Simulation summary

Fe4Ni15Ru (space group #123) was studied in r2SCAN, where its iron 3d density of states at the Fermi energy per eV per iron atom equals 0.30, its nickel 3d density of states at the Fermi energy per eV per nickel atom equals 0.66 and its ruthenium 4d density of states at the Fermi energy per eV per ruthenium atom equals 0.66.
Ba2CuF14Ti2 (space group #15) was studied in r²SCAN+U, where its theoretical minimum direct band gap equals 3.61 eV.
SbSc2Y (space group #63) was studied in r²SCAN+rVV10, where its electron occupation of the 5p subshell per antimony atom equals 3.9 and its antimony 5p band centre (filled states only, Fermi level at zero) equals -3.20 eV.
Within r²SCAN + SOC, C8H4FNO2 (space group #14) is found to have a r2SCAN gap with SOC of 2.00 eV.
Ti5RuPd4 (space group P4/mmm) was studied in r2SCAN, where its density of states at the Fermi level equals 0.79 per eV per atom.
Within r²SCAN+rVV10, K3Nd(C2O4)3·3H2O (space group P-1) is found to have a ΔEf of -1.62 eV/atom.
Within r2SCAN, AlMg3Sn4Sr2 (space group #115) is found to have an Al quadrupolar coupling constant CQ (absolute value) of 2.65 MHz and an Al NQR frequency ν_NQR (highest line) of 0.796 MHz.
Within r2SCAN, AuCuLa2 (space group #26) is found to have an incompressibility of 62 GPa.
CaNb2O9Sr3 (space group #14) was studied in r2SCAN, where its average volume of strontium atoms by Bader partitioning equals 16.4 Å³, its average volume of calcium atoms by Bader partitioning equals 10.9 Å³, its average volume of niobium atoms by Bader partitioning equals 9.0 Å³ and its average volume of oxygen atoms by Bader partitioning equals 14.2 Å³.
Within r2SCAN, In4IrMg (space group #140) is found to have a spectral reflectance R(λ) at 450 nm of 54 %, a spectral reflectance R(λ) at 550 nm of 52 %, a spectral reflectance R(λ) at 633 nm of 48 % and a spectral reflectance R(λ) at 650 nm of 48 %.
Within r²SCAN+U, RbVF3 (space group Pm-3m) is found to have a highest spin moment in any atom-centred sphere of 2.28 μB.
rock salt SSr was studied in r²SCAN+rVV10, where its closest Sr–S contact distance equals 3.01 Å.
La5SbTe4 (space group #139) was studied in r²SCAN+rVV10, where its closest La–Sb contact distance equals 3.20 Å and its closest La–Te contact distance equals 3.23 Å.
Al2Cu5Zn (space group #141) was studied in r2SCAN, where its closest Cu–Al contact distance equals 2.51 Å, its smallest copper–copper separation d_min equals 2.52 Å and its closest Cu–Zn contact distance equals 2.53 Å.
Within r2SCAN, TiTa3Mn4 (space group P4/mmm) is found to have a D(EF) with spin-orbit interaction of 0.54 per eV per atom and a binding energy per atom relative to free atoms (SOC included) of 5.14 eV/atom.
Within r2SCAN, BaCd2O9Si3 (space group #2) is found to have a ΔEf of -2.66 eV/atom.
Within r2SCAN, B6Ni3Yb2 (space group #65) is found to have a free-carrier plasma frequency of 1.88 eV, a √⟨v_F²⟩ of 1.14 ×10⁵ m/s, a figure of merit ρ0λ of 21.8 ×10⁻¹⁶ Ω m², a minimum plasma energy ħω_p of 1.43 eV, a plasma frequency along the direction where it is highest of 2.27 eV and a figure of merit ρλ along the optimal transport axis of 18.1 ×10⁻¹⁶ Ω m².
Within r2SCAN, Ca2CoGe4Pt3 (space group #115) is found to have a D(EF) with spin-orbit interaction of 0.41 per eV per atom.
CsF6MnPu (space group #149) was studied in r²SCAN+U, where its mean atomic volume equals 21.9 Å3/atom.
Within r²SCAN+rVV10, Cl6F2Po (space group #2) is found to have a mean atomic volume of 24.2 Å3/atom.
Within r²SCAN+U, Ag2FeO8RbV2 (space group #147) is found to have an electron occupation of the 4p subshell per rubidium atom of 6.0, a mean energy of the filled rubidium 4p states measured from the valence band edge of -8.94 eV, an electron occupation of the 4d subshell per silver atom of 9.9, a mean energy of the filled silver 4d states measured from the valence band edge of -1.43 eV, an electron occupation of the 3d subshell per iron atom of 5.6 and a mean energy of the filled iron 3d states measured from the valence band edge of -6.13 eV.
Within r²SCAN shifted to the HSE06 gap, KO8 (space group #1) is found to have a theoretical optical absorption onset relative to Eg of 0.00 eV, a threshold energy for direct absorption of 10 per micrometer of 0.95 eV, a 589 nm absorption coefficient due to k-conserving transitions of 0.27 per μm and an ideal solar cell efficiency η (thickness L = 0.5 μm, direct absorption) of 25.1 %.
Ag3AuBa2Zn4 (space group #115) was studied in r2SCAN, where its bandwidth of hyperbolic dispersion equals 0.00 eV and its average imaginary part of the interband relative permittivity (800–2500 nm) equals 37.
C16H13NO5 (space group #2) was studied in r²SCAN+rVV10, where its effective hole mass along a direction 26° from the a axis equals 3.5 m_0 and its hole effective mass along a direction 14° from [11−1] equals 18 m_0.
Pd2ScSn2Ta (space group #31) was studied in r2SCAN, where its effective hole mass parallel to a equals 0.47 m_0, its hole mass parallel to the c-axis equals 0.98 m_0 and its hole effective mass along the b axis equals 5.0 m_0.
Within r2SCAN, Ga2Sr3Zn3 (space group #63) is found to have a shear modulus of 24.2 GPa, a Young's modulus E of 59.1 GPa, a ν of 0.22, a mass per unit volume of 4.89 g/cm^3, a bulk modulus B of 34.6 GPa and a universal anisotropy index A^U of 0.24.
rock salt OPr was studied in r2SCAN, where its electron occupation of the 5d subshell per praseodymium atom equals 1.8, its praseodymium 5d band centre (filled states only, Fermi level at zero) equals -3.53 eV, its electron occupation of the 2p subshell per oxygen atom equals 4.8 and its oxygen 2p band centre (filled states only, Fermi level at zero) equals -5.77 eV.
Within r2SCAN, C2Mn2Y (space group #70) is found to have a shear modulus of 75.1 GPa, a Young's modulus E of 190 GPa, a ν of 0.26, a mass per unit volume of 6.21 g/cm^3, a bulk modulus B of 134 GPa and a universal anisotropy index A^U of 0.24.
NiSb2Se4 (space group #12) was studied in r²SCAN+rVV10 shifted to the HSE06 gap, where its RI at 589 nm (close to the ab-plane normal) equals 4.09, its refractive index at 589 nm for light polarized at 4° to a equals 4.58 and its refractive index nb at 589 nm equals 4.89.
BaMgGa2 (space group P21/m) was studied in r2SCAN, where its Re(ε) at 633 nm equals 2.0 and its ε2 at 633 nm equals 17.
MgO12V3Y4 (space group #2) was studied in r²SCAN+U, where its conduction-band effective mass equals 15.00 m_0.
Within r2SCAN, Sc7Zr2 (space group #63) is found to have a product of resistivity and electron mean free path along the least favourable axis of 30.9 ×10⁻¹⁶ Ω m² and a spin polarisation of the current of -6 %.